First-principles data

Crystal, Symmetry, Case, Functional, Remark, Result, experiment
barium manganite, P63mc, -, DFT (PBE), -, largest spin moment on one atom 2.813 μB, "BaMnO3 (hexagonal, P63/mmc): ordered moment = 3 μB (for Mn, 1.8 K)"
MgCd2HgTe4, Cm, -, DFT (PBEsol), -, mean distance from the Te site to its 4 nearest neighbours 2.809 Å, -
AgO4I, I-42m, "+2% biaxial strain in (001), no Poisson relaxation", PBE+D3(BJ), doubtful: the gap is so narrow that the bands may be inverted, electron effective mass 0.36 m_e, -
Ba2EuSi6, P-3m1, -, DFT (PBEsol), doubtful, density of states within about 0.2 eV of the Fermi level 0.534 states/eV per atom; spin polarisation near the Fermi level 28.51 %, -
PbZnTe2, P3m1, -, DFT (PBE), -, density 5.832 g/cm³; mean distance to the nearest neighbour 2.827 Å; lattice constant a 4.450 Å; lattice constant c 26.29 Å; mean distance from the Pb site to its 4 nearest neighbours 3.181 Å, -
Co3NiSi8, C2/m, "biaxial ε_∥ = -1%, (001) plane", GFN1-xTB (tight binding), -, "energy relative to the unstrained cell 1.372 meV/atom; mean in-plane stress, positive in tension -1.582 GPa", -
ScNbH2, Pmmm, "+3.6% biaxial strain in (100), no Poisson relaxation", DFT (PBE), -, mean distance to the nearest neighbour 1.990 Å; shortest distance from Sc to its first shell of neighbours 2.077 Å; longest distance from Sc to its first shell of neighbours 2.077 Å, -
rutile tin dioxide, -, at a pressure of 5 GPa, rigid-ion Morse (force field), -, bulk modulus 237 GPa, "SnO2 (P42/mnm) at ambient pressure: bulk modulus = 203 GPa (polycrystal, 293 K, adiabatic)"
FeCoB, Amm2, -, PET-OMat-S (machine-learned potential), -, lowest optical phonon at the zone centre (negative if imaginary) 154.5 cm⁻¹, -
RuFe2Pt, P4/mmm, -, DFT (PBEsol), -, density of states within about 0.4 eV of the Fermi level 1.031 states/eV per atom; largest spin moment on one atom 2.494 μB, -
NbWCN, P3m1, "biaxial ε_∥ = +0.75%, (0001) plane", DFT (PBE), -, volume 10.9 Å³/atom, -
In2Ga2NAs3, R3m, -, DFT (r2SCAN), -, density of states within about 0.2 eV of the Fermi level 0.076 states/eV per atom, -